Zr8N7 (C2/m), neutral N vacancy (site 2 of 4), 30-atom cell, Zr-rich by PET-OMat-S (machine-learned potential) -> defect formation energy -0.44 eV
(010) Pb6S2SeTe3 surface (C2/m), slab thickness = 19.7 Å by LDA -> ionization potential 4.78 eV
Cu2TeCl6 (R-3), two-dimensional structure, layer number N = 1 by mBEEF -> theoretical band gap 1.79 eV
(100) Co4PtNi8 surface (C2/m), slab thickness = 11.7 Å by r2SCAN -> near-Fermi-level density of states (DOS, window half-width ≈ 0.2 eV) 0.927 states/eV per atom, spin polarisation near the Fermi level -69.57 %, largest on-site spin moment 2.151 Bohr magnetons
(0001) Ti3In2 surface (R-3m), slab thickness = 14.6 Å by PBEsol -> near-Fermi-level density of states (DOS, window half-width ≈ 0.2 eV) 0.964 states/eV per atom, spin polarisation near the Fermi level -15.92 %, largest on-site spin moment 0.712 Bohr magnetons
Pd3Si4 (C2/m) by LDA -> near-Fermi-level density of states (DOS, window half-width ≈ 0.4 eV) 0.332 states/eV per atom
RuCoNi (I4mm), (100) surface, 10.2 Å film by r2SCAN -> magnetization M 1.24 μ_B/atom
SrRh4Ga6 (P-6m2) by HSE06 -> near-Fermi-level density of states (DOS, window half-width ≈ 0.4 eV) 0.342 states/eV per atom
(10-10) CsKNa2Te2 surface (P-3m1), slab thickness = 18.5 Å by HSE12 -> ionization potential 4.64 eV
(001) MgCo4Ge6 surface (I-42m), slab thickness = 12.9 Å by HISS -> near-Fermi-level density of states (DOS, window half-width ≈ 0.2 eV) 0.161 states/eV per atom
TaNbS4 (C2/m) by MS-PBEl -> theoretical band gap 0.00 eV
CaYAu2Ga4 (Amm2), zirconium at the calcium position (ZrCa), site fraction 1/4 by OFR2 -> near-Fermi-level density of states (DOS, window half-width ≈ 0.4 eV) 0.320 states/eV per atom